{"compound": "Ga2Al2N3P", "space_group": "No. 160", "system": "(11-20) surface plane, 8.2 Å thick film", "method": "HISS", "remark": "doubtful: it includes the strain energy of another functional's geometry", "E_surf [J m⁻²]": 0.96}
{"compound": "Ca-Zn-Bi compound CaZn2Bi2", "space_group": "No. 164", "system": "(10-11) surface plane, 10.4 Å thick film", "method": "DFT-LDA", "remark": "doubtful: it includes the strain energy of another functional's geometry", "E_surf [J m⁻²]": 0.36}
{"compound": "palladium sulfide (Pd3S2)", "space_group": "No. 155", "system": "(10-11) surface plane, 8.7 Å thick film", "method": "optB88-vdW", "remark": "doubtful: it includes the strain energy of another functional's geometry", "E_surf [J m⁻²]": 0.75}
{"compound": "magnesium carbide (Mg2C)", "space_group": "No. 225", "system": "(111) surface plane, 15.7 Å thick film", "method": "PET-OMAD-S (machine-learned potential)", "E_surf [J m⁻²]": 0.93}